Simulation summary

| Formula | Space group | Case | Theory | Remark | D(E) averaged from about 0.2 eV below to about 0.2 eV above E$_F$ [states/eV per atom] |
|---|---|---|---|---|---|
| Pt$_2$Se$_3$Te | P3m1 | sheet, 1 layer thick | DFT-LDA | - | 0.231 |
| LaPd$_2$Sb$_2$ | P4/nmm | (100)-oriented surface, 6.9-Å-thick slab | GGA-PBE | - | 0.481 |
| Sr$_2$CuO$_4$ | I4/mmm | (001)-oriented surface, 18.6-Å-thick slab | GGA-PBE | doubtful | 0.466 |
| InGaO$_2$ | P3m1 | sheet, layer count 3 | PBE+D3(BJ) | - | 0.125 |